Calculated properties

| Formula | Symmetry | System | Method | Result |
|---|---|---|---|---|
| scandium sulfide Sc3S2 | R-3c, rhombohedral | (0001) surface plane, 8.8 Å thick film | DFT (r2SCAN) | mean distance to the closest neighbouring atom 2.501 Å; slab thickness between the outermost nuclei 8.721 Å; closest atom–atom distance 2.491 Å |
| magnesium beryllium phosphide MgBe2P2 | P-3m1, trigonal | (11-20) surface plane, 10.9 Å thick film | hybrid DFT (HSE06) | mean distance to the closest neighbouring atom 2.245 Å; slab thickness between the outermost nuclei 9.287 Å; closest atom–atom distance 2.107 Å |
| cesium iridium sulfide CsIrS2 | P63/mmc, hexagonal | (11-20) surface plane, 7.5 Å thick film | DFT (r2SCAN) | mean distance to the closest neighbouring atom 2.575 Å; slab thickness between the outermost nuclei 7.192 Å; closest atom–atom distance 2.254 Å |
| Hf2Ta2S4TeSe3 | - | sheet | DFT (r2SCAN) | mean distance to the closest neighbouring atom 2.547 Å; distance between the outermost atomic planes 3.548 Å; a 7.165 Å; b 12.46 Å; mean bond length at the Se site for 3-fold coordination 2.629 Å; mean bond length at the Te site for 3-fold coordination 2.837 Å |
| γ′-Co3Ta | - | (311) surface plane, 6.5 Å thick film | DFT (PBEsol) | mean distance to the closest neighbouring atom 2.399 Å; slab thickness between the outermost nuclei 5.197 Å; closest atom–atom distance 2.330 Å |
| intermetallic Mg3Au2Zn | P4/mmm, tetragonal | (110) surface plane, 11.7 Å thick film | DFT (r2SCAN) | mean distance to the closest neighbouring atom 2.795 Å; slab thickness between the outermost nuclei 9.494 Å; closest atom–atom distance 2.743 Å |
| sodium lithium zinc selenide NaLiZnSe2 | C2/m, monoclinic | (010) surface plane, 4.0 Å thick film | hybrid DFT (HSE06) | mean distance to the closest neighbouring atom 2.441 Å; slab thickness between the outermost nuclei 2.233 Å; closest atom–atom distance 2.305 Å |
| intermetallic Ti3WRu2 | - | (110)-oriented slab, roughly 9 Å in thickness, outermost Ru sites occupied by Ir | DFT (PBEsol) | mean distance to the closest neighbouring atom 2.604 Å; distance between the outermost atomic planes 6.615 Å; nearest-neighbour separation between a substitutional atom and the host film 2.527 Å |
| yttrium scandium chromium oxide YScCr2O8 | I-4m2, tetragonal | (100) surface plane, 10.4 Å thick film | DFT (r2SCAN) | mean distance to the closest neighbouring atom 1.758 Å; slab thickness between the outermost nuclei 9.991 Å; closest atom–atom distance 1.592 Å |
| GaAuBrI3 | P1, triclinic | nanosheet, 1-layer slab | rev-vdW-DF2 | mean distance to the closest neighbouring atom 2.520 Å; distance between the outermost atomic planes 3.828 Å; a 5.979 Å; b 7.303 Å |
| Cr3B2 | P4/mbm | (101) surface, 7.6 Å film | DFT (PBEsol) | mean distance to the closest neighbouring atom 1.985 Å; slab thickness between the outermost nuclei 6.811 Å; closest atom–atom distance 1.741 Å |
| La8AgCu2 | C2/m | (110) surface, 14.9 Å film | DFT (r2SCAN) | mean distance to the closest neighbouring atom 2.943 Å; slab thickness between the outermost nuclei 14.41 Å; closest atom–atom distance 2.802 Å |
| intermetallic Zr3Co2Ga4 | C2/m, monoclinic | (010) surface plane, 8.1 Å thick film | DFT (r2SCAN) | mean distance to the closest neighbouring atom 2.446 Å; slab thickness between the outermost nuclei 6.775 Å; closest atom–atom distance 2.353 Å |
| indium gallium telluride InGaTe | P3m1, trigonal | (11-20) surface plane, 4.2 Å thick film | DFT (r2SCAN) | mean distance to the closest neighbouring atom 2.768 Å; slab thickness between the outermost nuclei 2.323 Å; closest atom–atom distance 2.725 Å |
| lithium scandium palladium germanide LiScPdGe | F-43m, cubic | (110) surface plane, 6.6 Å thick film | DFT (r2SCAN) | mean distance to the closest neighbouring atom 2.590 Å; slab thickness between the outermost nuclei 7.135 Å; closest atom–atom distance 2.514 Å |
| rubidium potassium phosphide RbK5P2 | P3m1, trigonal | (11-20) surface plane, 5.7 Å thick film | hybrid DFT (HSE06) | mean distance to the closest neighbouring atom 3.255 Å; slab thickness between the outermost nuclei 3.728 Å; closest atom–atom distance 3.152 Å |
| intermetallic Mn3Ga2Al | Cmmm, orthorhombic | (100) surface plane, 5.7 Å thick film | DFT (r2SCAN) | mean distance to the closest neighbouring atom 2.653 Å; slab thickness between the outermost nuclei 4.144 Å; closest atom–atom distance 2.643 Å |
| BeAg2SnTe4 | I-42m | (100) surface, 6.1 Å film | DFT (r2SCAN) | mean distance to the closest neighbouring atom 2.616 Å; slab thickness between the outermost nuclei 5.967 Å; closest atom–atom distance 2.525 Å |
| LaSrAsS | R3m, rhombohedral | (11-20) surface plane, 6.5 Å thick film | hybrid DFT (HSE06) | mean distance to the closest neighbouring atom 2.928 Å; slab thickness between the outermost nuclei 4.573 Å; closest atom–atom distance 2.865 Å |
| intermetallic Ta5Pt | C2/m, monoclinic | (100) surface plane, 14.4 Å thick film | DFT (r2SCAN) | mean distance to the closest neighbouring atom 2.775 Å; slab thickness between the outermost nuclei 12.76 Å; closest atom–atom distance 2.692 Å |
| Ag5Cu | - | (010) film, about 8 Å thick ({11-20} on the underlying hexagonal axes), with Au for the outermost Ag | DFT (PBEsol) | mean distance to the closest neighbouring atom 2.647 Å; distance between the outermost atomic planes 7.057 Å; nearest-neighbour separation between a substitutional atom and the host film 2.583 Å |
| barium iron silicide BaFeSi3 | - | (100)-oriented slab, ≈8-Å-thick layer with the outermost Fe substituted by Cu, indices in the ordered crystal's lattice basis | DFT (PBEsol) | mean distance to the closest neighbouring atom 2.499 Å; distance between the outermost atomic planes 6.877 Å; nearest-neighbour separation between a substitutional atom and the host film 2.385 Å |
| zirconium telluride Zr5Te4 | I4/m, tetragonal | (001) surface plane, 7.6 Å thick film | DFT (r2SCAN) | mean distance to the closest neighbouring atom 2.867 Å; slab thickness between the outermost nuclei 6.229 Å; closest atom–atom distance 2.796 Å |
| hafnium molybdenum tin selenide HfMoSn3Se10 | Cm, monoclinic | nanosheet, 2L | r2SCAN+rVV10 | mean distance to the closest neighbouring atom 2.641 Å; distance between the outermost atomic planes 9.527 Å; average interlayer distance d 6.182 Å |